First-principles data

PBEsol+U run on La₂NbO₈V (I4̄m2) (remark: doubtful: it includes the strain energy of another functional's geometry) finished: alloy formation enthalpy from the I41/amd parent compounds LaVO₄ and LaNbO₄ = 3.268 meV/atom